wurtzite-stannite Cu2MnSiS4 by PBE → formation energy -0.5 eV/atom